[RPBE] NiSi2 (space group Fm-3m), interstitial W (remark: not checked against measurements; the real crystal may never be dilute in its defects): formation energy above that of the most favorable W site, at the Ni-rich extreme where the formation energy of a native defect falls to zero = 0.00 eV, formation energy above that of the most favorable W site, at the Si-rich extreme where the formation energy of a native defect falls to zero = 1.00 eV, ΔEf relative to the most stable W site (midpoint chemical potentials) = 0.34 eV
[HSE06 on r²SCAN+rVV10 geometries] wz-Al0.83Sc0.17N with a cation-site Ga concentration of 50%, 0 GPa, Ga24Al16Sc8N48 quasirandom supercell, single configuration (remark: this method missed its lab check): theoretical Eg (counting any defect levels) = 4.20 eV
[PBEsol] Co (space group P63/mmc), brittle cleavage along a (0001) sheet of Pd solutes occupying Co lattice sites, 4.78 Pd atoms/nm² (1 per 4 primitive surface cells), charge-neutral supercell, cleaved between atomic layers 1.98 Å apart: largest magnetic moment on any atom after rigid separation by 0.25 Å = 1.73 μ_B, largest magnetic moment on any atom after rigid separation by 0.45 Å = 1.76 μ_B, largest magnetic moment on any atom after rigid separation by 0.52 Å = 1.77 μ_B, largest magnetic moment on any atom after rigid separation by 0.65 Å = 1.78 μ_B, largest magnetic moment on any atom after rigid separation by 0.9 Å = 1.79 μ_B, largest magnetic moment on any atom after rigid separation by 1.4 Å = 1.79 μ_B
[r2SCAN] amorphous oxide with a metal composition of In:Ga:Zn = 2:1:1, In atom (neighbours O at 2.07, 2.09, 2.20, 2.23, 2.26 and 2.30 Å; nearest metal In at 3.17 Å; 2.73 Å from the defect) at interstitial H (charge 0; as H on metal; nearest metals Zn at 1.7 Å, In at 2.5 Å, Ga at 2.6 Å, In at 2.7 Å and In at 2.7 Å) (remark: a learned potential made the glass; this form is never the stable one in HSE06): site-projected s spin magnetisation (PAW sphere) = -0.002 electrons, np↑ − np↓ within the atomic PAW sphere = -0.002 electrons, local d spin magnetization in the PAW sphere = 0.000 electrons
[r²SCAN + Boltzmann transport with a constant mean free path] In3S4 (space group Fd-3m), r2SCAN structure (remark: not checked against measurements): transverse ordinary magnetoresistance Δρ/ρ0 (three-axis mean, B × mean free path = 100 T·nm) = 0.23 %, transverse ordinary magnetoresistance Δρ/ρ0 (three-axis mean, B × mean free path = 1000 T·nm) = 11 %, longitudinal orbital magnetoresistance Δρ/ρ at Bℓ = 100 T nm, averaged over three axes = 0.18 %, longitudinal orbital magnetoresistance Δρ/ρ at Bℓ = 1000 T nm, averaged over three axes = 7.3 %
[r²SCAN+rVV10] (110) facet of MgF2, ligand transfer F* + Hhfac → hfac* + HF, which hands hfac to a top Mg atom (originally bonded to 5 F), periodic surface cell, 1.58 nm² in area (remark: not checked against measurements; the product has a lower form): reaction energy from the separated reactants to the separated products = 0.17 eV
[transition-state theory on optB88-vdW//r²SCAN+rVV10 (no better than guessing on published processes)] bare TiN(100) versus amorphous Si3N4 with 4.3 NH2 and 4.3 NH per nm², initial uptake of bis(ethylcyclopentadienyl)ruthenium after the inhibitor benzotriazole (100 Pa; a layer with a one-molecule gap in each cell wherever it stays), precursor at 10 Pa (remark: r2SCAN+rVV10 missed its lab check on sticking probabilities; first steps on ideal surfaces, not a film's selectivity; one patch of a glass that a learned potential made; the slab has a lower form; this approach missed its lab check on selectivity; uptake on TiN(100) may be too low): log₁₀(r(TiN(100))/r(Si3N4)), T = 250 °C = -12.1, log₁₀(r(TiN(100))/r(Si3N4)), T = 350 °C = -10.0
[PBEsol] W (space group Im-3m), jump of one solute Ru atom into a neighboring W vacancy, 2.74 Å jump with fractional vector 0.5, 0.5, 0.5 (remark: not checked against measurements): forward hop barrier = 1.24 eV
[ωB97M-V with measured sublimation enthalpies and rev-vdW-DF2's formation energy of the solid] reaction Rh(C2H4)2Cp(g) + 3/2 Al(CH3)2Cl(g) → RhAl(s) + 1/2 AlCl3(g) + CpH(g) + 2 C2H4(g) + 3/2 C2H2(g) + 5/2 H2(g) (remark: this method missed its lab check): reaction enthalpy ΔH at T = 298 K = 2.38 eV
[DD-PBE0 on r²SCAN geometries] one Mg interstitial in porous carbon-doped oxide (SiCOH) with a methyl-to-Si ratio of 2/3, averaged over the lowest-energy site in each cell (remark: not checked against measurements; the glass is a bond-switching model): trap level Et − Ev (0/2+) = 6.11 eV
[CCSD(T)//ωB97X-D3(BJ)] gas-phase dissociation GaMe(PH3) → Ga(PH3) + CH3 (remark: not checked against measurements): bond dissociation energy (BDE) at 0 K = 2.60 eV
[HSE06 on r²SCAN geometries] amorphous In-Zn-O with In:Zn = 1:5, Zn atom (bonded to 5 O at 1.97 to 2.40 Å), sample 2, generated by quenching, no defect introduced (remark: such values missed their lab check; a learned potential made the glass): zinc-67 quadrupolar coupling C_Q = 9.6 MHz
[a mean-field microkinetic model on rev-vdW-DF2 (worse than guessing on published processes)] TaSi2-on-TaSi2(10-12) thermal ALD (Si-terminated starting surface, Ta(CH3O)5 pulse, then SiCl4 pulse, then H2 pulse), doses: 10 Pa for 2 s then 100 Pa for 10 s then 100 Pa for 10 s, with 5 s purges (remark: this model missed its lab check; growth from the precursor alone may be false; the model has no sink for the precursor's carbon, so any that stays limits growth; saturation is unsure, as dense layers rebuild the surface; no growth of TaSi2, with solid C favoured; that may be false, as this functional puts deposition too far uphill; not yet steady): net Si GPC at 300 °C = 0.0057 atoms/nm², net Ta GPC at 300 °C = 0.00 atoms/nm², net Si GPC at 400 °C = 0.22 atoms/nm², net Ta GPC at 400 °C = 0.12 atoms/nm²
[LAK on r²SCAN geometries] amorphous InGaZnO4 of low density (5.24 g/cm³), O atom (bonded to 1 In, 1 Ga and 1 Zn; 2.54 Å from the defect) at interstitial H (charge -1; as a hydroxyl; nearest metals Ga at 2.5 Å, In at 2.6 Å, In at 2.8 Å, In at 2.8 Å and In at 3.1 Å) (remark: such values missed their lab check; a learned potential made the glass; metals trap two of the electrons, and in HSE06 such forms are almost never as stable as charge +1): electric quadrupole coupling constant C_Q of the O-17 nucleus = 4.18 MHz
[PBEsol] YAl2Si2 (space group P-3m1), r²SCAN geometry: ⟨vF⟩ = 7.59 ×10⁵ m/s
[LC-ωPBE-D3(BJ)/SMD//B3LYP-D4 with no outer waters] the aqueous conversion of [Ge(HO2)2(OH)2(H2O)] (trigonal bipyramidal, singlet, ligand bound by 2 O, protonated at O ×2) to [Ge(HO2)2(OH)2] (tetrahedral, singlet, ligand bound by 2 O, protonated at O ×2), balanced by liquid water; ligand, in any protonation state: peroxide (remark: not checked against measurements): standard Gibbs free energy change at 25 °C = -14.0 kJ/mol
[r2SCAN] interstitial O in amorphous In-Ga-Zn oxide (In:Ga:Zn = 10:1:1), at a site where it rests at charge 0 as a peroxide ion, with O bonded to Ga at 1.87 Å, In at 2.24 Å, and O bonded to In at 2.21 Å, In at 2.30 Å (remark: a learned potential made the glass; not checked against measurements, and a related check on crystals missed; one site in one model): trap level Et − Ev (2-/0) = 0.83 eV
[RPBE ΔSCF on r²SCAN+rVV10 geometries] Ru(0001) slab with an ordered (2×2) overlayer of O adatoms in threefold hcp positions (¼ monolayer), C atom (bonded to 3 H and C; 1.6 Å above the adsorbate-free surface's top heavy atom) of intact adsorbed C2H6, adsorption density 0.99 nm⁻²: C 1s core-electron binding energy (CEBE) from EF on a scale anchored to one measured line = 284.12 eV
[PBEsol (partly with r²SCAN force constants) + T-matrix and Boltzmann transport] MgO (space group Fm-3m), As on Mg's site, charge +3, no free-carrier scattering, 1e20 defects/cm³, 300 K, relaxation-time approximation (remark: the same calculation in r2SCAN missed its lab check on dopants that give free carriers; the defect's scattering is probably a little low): phonon frequency at 50% cumulative lattice thermal conductivity = 5.5 THz, phonon MFP Λ at κ_cum/κL = 50% = 29 nm
[LDA] wurtzite GaN with 8.33% Be and 8.33% Sn on the cation sublattice, 0 GPa, Ga40Be4Sn4N48 quasirandom supercell, single configuration (remark: not checked against measurements): static dielectric tensor component ε11 = ε22 at constant strain (3 ∥ c) = 10.34, clamped static relative permittivity along the c axis = 11.59
[transition-state theory on rev-vdW-DF2//r²SCAN+rVV10] amorphous Si3N4 surface with 4.3 NH2 nm⁻² and 4.3 NH nm⁻², (cyclopentadienyl)tris(dimethylamido)hafnium adsorbed on a full inhibitor layer of methanesulfonic acid (bound by MeSO3H + NH2* → CH3SO3* + NH3; 3.4 per nm²), less one molecule per cell,, 1.16 nm² slab cell, gas phase at 10 Pa (remark: not checked against measurements; one patch of a glass that a learned potential made; the slab has a lower form; with estimated vibrations): base-10 logarithm of the equilibrium fractional coverage of the intact adsorbate at 250 °C, without reactions = -7.9
[RPBE ΔSCF on r²SCAN+rVV10 geometries] gaseous methyltrioxorhenium (ReO3Me), C atom (bonded to 3 H and Re), molecule in vacuo (remark: its lab check passed, but lacked some of these elements): C 1s core-electron binding energy (CEBE) relative to vacuum after calibration to a single measured line = 291.43 eV, C 1s CLS relative to C coordinated to 4 H in an isolated CH4 molecule = 0.59 eV
[CCSD(T)//ωB97X-D3(BJ)] gaseous TiCp(NH2), name: amido(cyclopentadienyl)titanium (remark: not checked against measurements; a ground state's spin is unsure; more diffuse functions might bind the anion more; the ion is at best metastable): electron affinity E(optimized neutral) − E(optimized anion) = 0.02 eV, vertical detachment energy of the anion = 0.16 eV
[ωB97M-V/C-PCM//B3LYP-D4] the aqueous oxidation of the Si-H bond of Si(GeH3)3-H (a cluster model of SiGe) by H2O2, 3 further explicit waters, etchant at 1 mol/L, multistep oxidation (remark: this method missed its lab check; the change with temperature is unreliable): log10 k (Eyring, per bond, k in s⁻¹, 80 °C, 1 M etchant) = -10.8
[r2SCAN] Mo2N (space group I41/amd), ruthenium diffusion by exchange with a vacancy, on the Mo sublattice, in a pair with one Mo vacancy: q_Bader(Ru) at the transition state = 0.04 e, μ(Ru) at the transition state = 0.01 μ_B, relaxation volume at the saddle point = -6.7 Å³, shortest Ru–N separation in the transition-state geometry = 2.12 angstrom, shortest Ru–Mo separation in the transition-state geometry = 2.68 angstrom
[ωB97M-V/SMD//B3LYP-D4] the transition state in the aqueous cleavage of the In-N bond of In(OH)F(H2O)-NHIn(OH)2(H2O) (a cluster model of InN) by OH⁻, 3 further explicit waters, etchant at 1 mol/L, hydrolysis; at this point: In-N breaks: Wiberg bond order between the central In and the leaving N = 0.09, IAO atomic charge at the In centre = 1.58 e, IAO partial charge of the leaving nitrogen atom = -1.03 e
[r²SCAN+rVV10] otherwise clean Si(001)-(2×1) surface, reaction Cl* + H* → HCl(g) (recombinative desorption) at facing atoms of two dimer rows (Si-Cl and Si-H), slab model with a 2.36 nm² lateral cell (remark: this method missed its lab check on barriers; a spin crossing wasn't calculated; a state with two lone dangling bonds may have a lower, spin-polarized form): Ea = 2.35 eV, barrier for the back reaction of the adsorbed products = 0.01 eV, effective energy barrier including the desorption step (largest climb from any state to any later state) = 2.75 eV
[r²SCAN+rVV10] Zn adatom on a free-standing 1T-SnS2 monolayer containing a single top-layer S vacancy (remark: this method missed its lab check; may not be converged): energy at the top of the pass-through barrier, relative to the atom far from the sheet = -0.40 eV, transition-state energy for passing through the sheet, relative to bulk Zn = 1.28 eV, energy change from an adatom on the pristine sheet to the transition state for crossing the sheet = 0.77 eV
[r²SCAN + T-matrix and Boltzmann transport] zincblende AlSb, vacant Sb lattice site, q = +3, no scattering by free electrons or holes (remark: this method missed its lab check on dopants that give free carriers; the defect's scattering is probably a little low; a lower structure may have been missed; this charge state may not be the stable one): critical defect concentration for a 10% drop in κL at 300 K = 1.4e+18 cm^-3, critical defect concentration for a 50% drop in κL at 300 K = 1.6e+19 cm^-3
[a collision-limit estimate on PBE0-D3(BJ)] gas-phase reaction Si(NMe2)3(Me-amd) → Si(NMe2)2(Me-amd) + NMe2, Me-amd: N,N'-dimethylacetamidinato (remark: not checked against measurements): upper limit of log10 k∞ (k∞ in s⁻¹) at 200 °C = -16.3, upper limit of log10 k∞ (k∞ in s⁻¹) at 300 °C = -9.9, upper limit of log10 k∞ (k∞ in s⁻¹) at 400 °C = -5.4
[r²SCAN+rVV10] rutile TiO2 with 2 La for Ti and 1 O vacancy in 8 formula units, lowest arrangement found, (110) film at +2% biaxial strain, space group P1 (remark: not checked against measurements; the rutile cell is partly reconstructed; for one orientation of the dopants): deformation energy vs. the unstressed lattice = 20.0 meV per formula unit, avg. in-plane stress (tensile +, compressive −) = 4.2 GPa
[HSE06] wurtzite ZnO (space group P63mc), Cu on Zn's site next to a vacancy of Zn, charge -2, spin 1/2, about Cs symmetry, nucleus: O with 1 Cu at 1.92 Å and 3 Zn at 1.94 to 1.98 Å, 1.92 Å from the atom with the most spin: ¹⁷O A-tensor eigenvalue of smallest magnitude = -4.65 MHz, ¹⁷O A-tensor eigenvalue of intermediate magnitude = -5.07 MHz, oxygen-17 hyperfine interaction tensor eigenvalue farthest from zero = -26.6 MHz, core-polarization contribution to the ¹⁷O isotropic hyperfine coupling constant = 5.14 MHz